Relaxed structures from a DFT study of Se on Ge's site at the perfect screw dislocation in Ge (Fd-3m)

They can include metastable forms and reference structures, such as a clean host or a free molecule. Learned potentials proposed many of the starting structures, and made any amorphous part.

The defect in the dipole's cell (Ge575Se, charge -2), relaxed in r2SCAN:
576
Lattice="21.2816 -19.7002 2.0054 20.7081 19.7002 -2.014 0 0 16.0607" pbc="T T T"
Ge 30.18 10.249 -0.994
Ge 27.849 9.463 -0.768
Ge 13.866 6.914 -0.671
Ge 13.867 9.376 -0.747
Ge 25.541 6.179 -0.557
Ge 16.186 10.215 -0.595
Ge 23.18 10.284 -0.564
Ge 16.178 12.676 -0.565
Ge 25.489 13.591 -0.602
Ge 18.56 6.138 -0.494
Ge 20.876 6.981 -0.479
Ge 20.861 9.441 -0.525
Ge 23.168 12.746 -0.512
Ge 18.495 13.514 -0.475
Ge 18.595 3.68 -0.346
Ge 18.464 15.974 -0.336
Ge 20.771 16.825 -0.306
Ge 14.195 -0.475 0.047
Ge 16.455 0.379 -0.037
Ge 40.775 0.404 0.013
Ge 20.695 19.281 -0.046
Ge 28.17 -0.343 0.056
Ge 5.831 0.475 0.101
Ge 33.429 0.317 0.155
Ge 25.778 -3.653 0.4
Ge 14.12 -2.939 0.368
Ge 5.711 2.922 0.385
Ge 36.053 3.643 0.432
Ge 30.571 0.465 0.493
Ge 28.097 -2.795 0.553
Ge 33.746 2.772 0.635
Ge 8.046 3.671 0.631
Ge 11.84 -3.875 0.663
Ge 8.049 6.151 0.729
Ge 11.829 -6.295 0.751
Ge 30.459 -6.951 0.852
Ge 31.361 6.97 0.897
Ge 10.361 9.427 0.992
Ge 31.364 9.429 0.965
Ge 9.475 -6.99 1.089
Ge 32.748 -6.038 1.142
Ge 10.364 6.958 1.08
Ge 32.742 -3.49 1.204
Ge 29.017 6.24 1.219
Ge 12.686 10.24 1.193
Ge 29.024 3.809 1.282
Ge 26.683 10.286 1.287
Ge 7.065 -2.773 1.443
Ge 12.758 2.797 1.4
Ge 15.056 6.106 1.381
Ge 17.364 9.405 1.429
Ge 24.357 9.465 1.425
Ge 26.677 12.756 1.35
Ge 15.002 13.513 1.421
Ge 15.077 3.645 1.543
Ge 22.051 6.165 1.536
Ge 17.376 6.945 1.484
Ge 24.369 7.004 1.457
Ge 19.682 10.244 1.481
Ge 19.668 12.704 1.524
Ge 21.982 13.547 1.52
Ge 4.749 -3.64 1.571
Ge 35.106 -2.838 1.559
Ge 26.74 2.9 1.596
Ge 10.756 -0.57 1.677
Ge 19.773 2.857 1.697
Ge 22.082 3.704 1.672
Ge 21.946 16.005 1.668
Ge 34.991 -0.387 1.929
Ge 26.749 0.432 1.901
Ge 17.554 -0.451 2.03
Ge 24.46 -0.397 1.985
Ge 2.275 0.438 1.997
Ge 12.975 0.368 1.962
Ge 19.858 0.403 1.974
Ge 37.313 0.4 2.033
Ge 6.969 -0.342 2.129
Ge 20.026 -16.84 2.289
Ge 22.335 -15.987 2.306
Ge 22.251 -3.693 2.297
Ge 17.605 -2.908 2.27
Ge 24.559 -2.844 2.336
Ge 22.317 -13.527 2.438
Ge 19.963 -6.994 2.438
Ge 22.276 -6.151 2.445
Ge 15.297 -3.753 2.376
Ge 37.26 2.848 2.377
Ge 4.539 3.74 2.397
Ge 17.658 -12.754 2.487
Ge 24.633 -12.686 2.513
Ge 17.656 -10.294 2.534
Ge 24.635 -10.225 2.542
Ge 19.971 -9.453 2.484
Ge 15.306 -6.209 2.524
Ge 15.341 -13.594 2.591
Ge 26.96 -6.919 2.611
Ge 10.628 -2.897 2.61
Ge 12.99 -9.495 2.744
Ge 26.952 -9.378 2.679
Ge 12.993 -7.044 2.745
Ge 29.319 -3.639 2.676
Ge 32.54 3.686 2.713
Ge 29.295 -6.113 2.803
Ge 9.201 3.002 2.764
Ge 32.544 6.14 2.847
Ge 30.179 10.268 3.026
Ge 9.103 0.592 3.053
Ge 30.099 0.611 3.083
Ge 33.959 -6.987 3.163
Ge 8.303 -6.129 3.167
Ge 11.552 6.114 3.157
Ge 8.319 -3.655 3.289
Ge 31.621 -2.815 3.312
Ge 30.194 3.025 3.262
Ge 11.555 3.642 3.308
Ge 13.875 6.939 3.337
Ge 27.85 7.017 3.278
Ge 13.864 9.408 3.253
Ge 27.849 9.476 3.274
Ge 16.189 10.223 3.415
Ge 23.176 10.274 3.448
Ge 16.176 12.684 3.441
Ge 25.484 13.576 3.401
Ge 18.552 6.13 3.518
Ge 25.532 6.194 3.465
Ge 20.87 6.974 3.531
Ge 20.857 9.434 3.488
Ge 23.165 12.735 3.5
Ge 18.494 13.52 3.538
Ge 36.264 -3.725 3.559
Ge 3.543 -2.839 3.64
Ge 16.271 2.82 3.612
Ge 25.554 3.733 3.587
Ge 38.579 -2.897 3.693
Ge 23.248 2.89 3.704
Ge 18.585 3.67 3.664
Ge 18.468 15.98 3.679
Ge 20.775 16.827 3.714
Ge 27.975 -0.327 3.945
Ge 3.374 -0.394 3.993
Ge 21.026 -0.419 4.009
Ge 38.54 -0.44 3.968
Ge 16.32 0.374 3.984
Ge 23.313 0.434 3.967
Ge 40.84 0.406 4.015
Ge 20.702 19.28 4.007
Ge 14 -0.489 4.096
Ge 33.983 0.389 4.077
Ge 5.635 0.455 4.079
Ge 23.515 -16.808 4.285
Ge 18.863 -16.016 4.337
Ge 18.772 -3.726 4.297
Ge 21.077 -2.874 4.27
Ge 18.795 -6.183 4.438
Ge 25.752 -3.643 4.412
Ge 14.121 -2.937 4.38
Ge 31.764 -0.533 4.399
Ge 5.709 2.918 4.399
Ge 18.837 -13.558 4.471
Ge 25.806 -13.504 4.524
Ge 21.152 -12.716 4.458
Ge 21.144 -10.256 4.494
Ge 23.462 -9.416 4.534
Ge 16.482 -7.023 4.52
Ge 23.456 -6.955 4.479
Ge 28.063 -2.775 4.53
Ge 36.065 3.655 4.451
Ge 14.167 -12.773 4.643
Ge 16.484 -9.48 4.556
Ge 25.774 -6.109 4.572
Ge 11.788 -3.686 4.639
Ge 33.747 2.814 4.613
Ge 28.129 -12.689 4.692
Ge 14.171 -10.321 4.704
Ge 28.131 -10.231 4.701
Ge 7.991 3.852 4.686
Ge 11.785 -6.165 4.752
Ge 8.002 6.272 4.758
Ge 30.46 -9.446 4.95
Ge 30.469 -6.985 4.871
Ge 31.349 6.974 4.911
Ge 10.366 9.42 5.008
Ge 31.355 9.433 4.982
Ge 9.469 -6.968 5.116
Ge 10.358 6.961 5.088
Ge 32.821 -6.278 5.184
Ge 32.84 -3.854 5.229
Ge 12.702 10.189 5.244
Ge 29.027 6.187 5.26
Ge 26.662 10.313 5.303
Ge 7.074 -2.817 5.428
Ge 12.768 2.76 5.447
Ge 29.021 3.721 5.351
Ge 15.051 6.097 5.394
Ge 17.362 9.401 5.442
Ge 24.347 9.469 5.444
Ge 26.661 12.77 5.373
Ge 17.374 6.938 5.5
Ge 24.354 7.01 5.475
Ge 19.682 10.242 5.495
Ge 19.668 12.704 5.538
Ge 15.018 13.484 5.452
Ge 21.987 13.547 5.534
Ge 4.754 -3.662 5.575
Ge 35.114 -2.921 5.587
Ge 26.705 2.923 5.614
Ge 15.084 3.628 5.562
Ge 22.04 6.169 5.552
Ge 9.066 0.545 5.696
Ge 19.762 2.86 5.71
Ge 22.069 3.709 5.687
Ge 21.954 16.008 5.685
Ge 26.775 0.47 5.912
Ge 17.548 -0.452 5.998
Ge 35.183 -0.464 5.984
Ge 6.848 -0.395 5.999
Ge 24.478 -0.388 6.01
Ge 19.834 0.404 5.963
Ge 37.443 0.38 6.042
Ge 12.861 0.325 6.126
Ge 2.291 0.433 6.07
Ge 20.047 -16.84 6.301
Ge 22.352 -15.993 6.318
Ge 22.248 -3.69 6.315
Ge 17.592 -2.907 6.278
Ge 15.289 -3.756 6.396
Ge 24.555 -2.837 6.358
Ge 37.276 2.826 6.381
Ge 4.54 3.735 6.41
Ge 22.328 -13.534 6.452
Ge 17.659 -12.75 6.505
Ge 24.642 -12.692 6.529
Ge 19.97 -9.451 6.503
Ge 19.961 -6.993 6.457
Ge 15.304 -6.212 6.531
Ge 22.276 -6.149 6.461
Ge 15.341 -13.586 6.612
Ge 17.653 -10.291 6.55
Ge 24.633 -10.235 6.557
Ge 26.949 -6.958 6.616
Ge 29.266 -3.675 6.649
Ge 9.2 2.869 6.634
Ge 12.979 -9.488 6.728
Ge 26.958 -9.423 6.686
Ge 12.983 -7.031 6.711
Ge 32.507 3.645 6.732
Ge 29.273 -6.143 6.804
Ge 10.631 -3.023 6.771
Ge 32.521 6.118 6.851
Ge 31.739 -0.627 6.984
Ge 30.171 10.265 7.041
Ge 10.731 -0.614 7.062
Ge 33.993 -7.065 7.236
Ge 8.282 -6.123 7.193
Ge 31.625 -3.045 7.163
Ge 11.531 6.103 7.167
Ge 8.282 -3.657 7.34
Ge 11.514 3.63 7.294
Ge 27.828 7.047 7.268
Ge 13.873 9.358 7.284
Ge 27.836 9.493 7.273
Ge 30.181 2.909 7.355
Ge 13.869 6.901 7.359
Ge 16.189 10.204 7.436
Ge 25.488 13.589 7.43
Ge 18.558 6.139 7.538
Ge 25.521 6.199 7.479
Ge 20.859 9.441 7.508
Ge 23.177 10.283 7.468
Ge 16.182 12.664 7.469
Ge 23.167 12.745 7.521
Ge 36.288 -3.757 7.583
Ge 3.561 -2.845 7.65
Ge 16.288 2.831 7.641
Ge 25.538 3.742 7.618
Ge 20.874 6.981 7.553
Ge 18.496 13.509 7.559
Ge 38.589 -2.91 7.72
Ge 23.233 2.893 7.72
Ge 18.596 3.681 7.688
Ge 18.466 15.968 7.706
Ge 20.772 16.82 7.73
Ge 33.852 0.318 7.942
Ge 38.544 -0.457 8.026
Ge 3.508 -0.397 8.028
Ge 20.976 -0.42 8.017
Ge 27.81 -0.393 8.012
Ge 16.46 0.384 7.997
Ge 23.27 0.436 7.968
Ge 20.687 19.272 8.014
Ge 14.199 -0.471 8.08
Ge 40.82 0.402 8.052
Ge 5.828 0.469 8.137
Ge 30.016 0.573 8.212
Ge 23.514 -16.809 8.313
Ge 18.872 -16.021 8.345
Ge 18.758 -3.724 8.309
Ge 21.062 -2.875 8.282
Ge 25.741 -3.67 8.422
Ge 14.122 -2.935 8.399
Ge 5.708 2.916 8.417
Ge 36.067 3.621 8.449
Ge 18.84 -13.563 8.483
Ge 25.809 -13.508 8.548
Ge 21.154 -12.721 8.468
Ge 21.143 -10.263 8.508
Ge 23.459 -9.423 8.548
Ge 16.468 -7.028 8.536
Ge 23.449 -6.965 8.493
Ge 18.782 -6.184 8.452
Ge 28.056 -2.824 8.55
Ge 16.474 -9.487 8.573
Ge 25.768 -6.132 8.58
Ge 33.751 2.757 8.582
Ge 14.146 -12.771 8.658
Ge 14.146 -10.303 8.715
Ge 28.125 -10.225 8.746
Ge 11.842 -3.871 8.695
Ge 8.043 3.663 8.662
Ge 28.123 -12.676 8.758
Ge 11.829 -6.29 8.783
Ge 8.045 6.141 8.761
Ge 30.46 -6.993 8.877
Ge 31.354 6.973 8.928
Ge 30.461 -9.455 8.964
Ge 10.358 9.407 9.025
Ge 31.359 9.434 8.994
Ge 9.473 -6.978 9.126
Ge 10.36 6.943 9.112
Ge 32.798 -6.247 9.192
Ge 32.826 -3.8 9.212
Ge 12.695 10.179 9.248
Ge 28.997 3.855 9.334
Ge 29 6.277 9.253
Ge 26.676 10.295 9.331
Ge 12.757 2.8 9.433
Ge 15.054 6.11 9.422
Ge 26.675 12.763 9.389
Ge 7.062 -2.771 9.475
Ge 17.375 6.943 9.518
Ge 24.364 7.01 9.5
Ge 17.362 9.402 9.465
Ge 24.351 9.471 9.463
Ge 19.68 10.243 9.515
Ge 15.003 13.479 9.465
Ge 4.749 -3.642 9.606
Ge 35.113 -2.945 9.594
Ge 26.716 2.917 9.622
Ge 15.076 3.648 9.579
Ge 22.048 6.167 9.574
Ge 19.666 12.702 9.561
Ge 21.981 13.546 9.553
Ge 10.756 -0.567 9.707
Ge 19.772 2.859 9.736
Ge 22.08 3.707 9.718
Ge 21.944 16.004 9.705
Ge 35.017 -0.492 9.948
Ge 24.385 -0.396 10.028
Ge 2.268 0.432 10.042
Ge 12.975 0.371 9.993
Ge 19.854 0.405 10.025
Ge 37.322 0.365 10.04
Ge 26.646 0.454 9.961
Ge 17.552 -0.449 10.072
Ge 6.966 -0.341 10.166
Ge 20.037 -16.843 10.321
Ge 22.342 -15.989 10.338
Ge 22.234 -3.7 10.324
Ge 17.602 -2.908 10.306
Ge 15.295 -3.752 10.409
Ge 24.536 -2.847 10.362
Ge 37.248 2.818 10.407
Ge 4.536 3.735 10.43
Ge 22.319 -13.531 10.469
Ge 17.654 -12.768 10.516
Ge 24.633 -12.693 10.543
Ge 19.964 -9.463 10.515
Ge 19.954 -7.002 10.467
Ge 22.267 -6.158 10.473
Ge 15.332 -13.609 10.612
Ge 17.647 -10.305 10.563
Ge 24.63 -10.235 10.571
Ge 26.945 -6.942 10.634
Ge 15.304 -6.21 10.555
Ge 10.625 -2.895 10.639
Ge 26.946 -9.396 10.705
Ge 29.278 -3.686 10.67
Ge 32.558 3.637 10.712
Ge 12.986 -9.495 10.774
Ge 12.991 -7.044 10.776
Ge 29.279 -6.153 10.816
Ge 30.079 0.585 10.766
Ge 9.199 3.003 10.796
Ge 32.546 6.107 10.856
Ge 9.101 0.593 11.084
Ge 30.179 10.268 11.059
Ge 33.978 -7.072 11.233
Ge 8.299 -6.121 11.2
Ge 31.642 -3.043 11.168
Ge 30.22 2.972 11.239
Ge 11.55 6.113 11.194
Ge 8.316 -3.649 11.323
Ge 11.552 3.642 11.343
Ge 27.863 7.007 11.335
Ge 13.862 9.403 11.317
Ge 27.851 9.472 11.313
Ge 13.872 6.936 11.387
Ge 25.482 13.581 11.436
Ge 25.539 6.191 11.502
Ge 20.856 9.435 11.522
Ge 16.188 10.217 11.455
Ge 23.173 10.277 11.484
Ge 16.175 12.676 11.487
Ge 23.164 12.738 11.534
Ge 36.261 -3.763 11.615
Ge 16.271 2.821 11.647
Ge 25.573 3.731 11.641
Ge 18.551 6.131 11.553
Ge 20.868 6.975 11.568
Ge 18.491 13.519 11.574
Ge 38.565 -2.91 11.735
Ge 3.54 -2.839 11.673
Ge 23.263 2.889 11.746
Ge 18.584 3.671 11.701
Ge 18.458 15.979 11.721
Ge 20.765 16.828 11.747
Ge 31.836 -0.696 11.799
Ge 28.016 -0.35 11.896
Ge 38.452 -0.459 12.048
Ge 3.373 -0.394 12.032
Ge 16.317 0.374 12.022
Ge 23.334 0.435 12.046
Ge 20.678 19.281 12.04
Ge 13.997 -0.488 12.13
Ge 21.039 -0.418 12.063
Ge 33.989 0.362 12.087
Ge 40.776 0.39 12.065
Ge 5.632 0.46 12.114
Ge 23.512 -16.814 12.321
Ge 18.775 -3.729 12.33
Ge 21.083 -2.875 12.308
Ge 18.854 -16.034 12.364
Ge 25.741 -3.654 12.421
Ge 14.119 -2.937 12.413
Ge 5.708 2.922 12.433
Ge 18.83 -13.572 12.502
Ge 21.146 -12.726 12.487
Ge 21.139 -10.265 12.525
Ge 23.449 -6.963 12.506
Ge 18.794 -6.188 12.47
Ge 28.053 -2.798 12.534
Ge 36.054 3.634 12.484
Ge 25.802 -13.51 12.556
Ge 16.481 -9.489 12.588
Ge 23.457 -9.425 12.563
Ge 16.479 -7.029 12.55
Ge 25.766 -6.121 12.594
Ge 33.732 2.797 12.644
Ge 14.165 -12.789 12.67
Ge 28.124 -12.697 12.722
Ge 14.166 -10.332 12.732
Ge 28.123 -10.242 12.731
Ge 11.785 -3.685 12.669
Ge 7.99 3.856 12.718
Ge 11.783 -6.164 12.783
Ge 8.001 6.277 12.791
Ge 30.444 -7.004 12.9
Ge 31.37 6.947 12.937
Ge 30.452 -9.461 12.978
Ge 10.36 9.431 13.044
Ge 31.361 9.413 13.002
Ge 9.467 -6.966 13.145
Ge 10.355 6.969 13.123
Ge 32.794 -6.304 13.212
Ge 32.816 -3.884 13.205
Ge 29.067 6.111 13.283
Ge 12.683 10.232 13.292
Ge 26.667 10.309 13.339
Ge 29.106 3.618 13.407
Ge 15.052 6.094 13.434
Ge 26.661 12.767 13.404
Ge 7.068 -2.809 13.456
Ge 12.766 2.759 13.479
Ge 17.372 6.939 13.535
Ge 24.362 7.005 13.512
Ge 17.362 9.402 13.479
Ge 24.35 9.466 13.475
Ge 19.682 10.244 13.528
Ge 15.005 13.499 13.485
Ge 4.752 -3.659 13.608
Ge 35.068 -2.927 13.613
Ge 26.761 2.892 13.648
Ge 15.082 3.626 13.597
Ge 22.045 6.167 13.584
Ge 19.67 12.705 13.57
Ge 21.987 13.551 13.565
Ge 9.068 0.549 13.726
Ge 19.769 2.858 13.743
Ge 22.078 3.708 13.724
Ge 21.953 16.013 13.713
Se 30.884 -0.784 14.034
Ge 17.552 -0.455 14.032
Ge 6.851 -0.387 14.03
Ge 19.84 0.403 14.005
Ge 26.969 0.452 13.993
Ge 24.608 -0.382 14.055
Ge 37.244 0.341 14.116
Ge 2.274 0.435 14.1
Ge 34.909 -0.507 14.166
Ge 12.856 0.324 14.157
Ge 20.025 -16.854 14.338
Ge 22.334 -16.004 14.349
Ge 22.272 -3.684 14.346
Ge 17.596 -2.91 14.31
Ge 15.29 -3.758 14.427
Ge 24.589 -2.834 14.391
Ge 37.234 2.802 14.432
Ge 4.536 3.74 14.441
Ge 22.317 -13.545 14.484
Ge 17.656 -12.759 14.535
Ge 19.971 -9.453 14.533
Ge 19.968 -6.992 14.487
Ge 22.284 -6.146 14.493
Ge 15.338 -13.6 14.642
Ge 24.632 -12.703 14.56
Ge 17.654 -10.297 14.581
Ge 24.622 -10.248 14.587
Ge 26.922 -6.982 14.645
Ge 15.304 -6.216 14.562
Ge 26.944 -9.44 14.715
Ge 12.982 -7.035 14.739
Ge 29.172 -3.732 14.667
Ge 9.202 2.872 14.664
Ge 12.983 -9.496 14.759
Ge 29.239 -6.183 14.838
Ge 10.628 -3.022 14.802
Ge 32.543 3.653 14.801
Ge 32.548 6.119 14.886
Ge 31.488 -2.971 15.006
Ge 10.727 -0.612 15.094
Ge 8.281 -6.124 15.223
Ge 11.531 6.109 15.199
Ge 33.96 -7.001 15.295
Ge 11.514 3.635 15.326
Ge 27.858 7.006 15.287
Ge 8.277 -3.655 15.365
Ge 30.282 2.773 15.434
Ge 36.251 -3.744 15.62
Ge 25.57 3.719 15.643
Ge 3.559 -2.839 15.678
Ge 16.289 2.825 15.669
Ge 23.257 2.885 15.745
Ge 38.56 -2.902 15.751
Ge 21.019 -0.419 16.04
Ge 23.332 0.427 15.99
Ge 3.511 -0.391 16.05
Ge 38.481 -0.447 16.053
Ge 23.508 -16.806 16.343
Ge 18.773 -3.72 16.338
Ge 21.081 -2.873 16.312
Ge 18.84 -16.038 16.377
Ge 18.829 -13.575 16.516
Ge 21.144 -12.727 16.498
Ge 21.143 -10.265 16.539
Ge 23.458 -6.958 16.526
Ge 18.79 -6.18 16.482
Ge 25.809 -13.501 16.58
Ge 16.482 -9.481 16.604
Ge 23.46 -9.42 16.578
Ge 16.475 -7.023 16.566
Ge 25.778 -6.119 16.615
Ge 14.162 -12.762 16.691
Ge 14.158 -10.298 16.745
Ge 28.125 -12.662 16.79
Ge 28.128 -10.206 16.779
Ge 30.467 -9.423 16.999
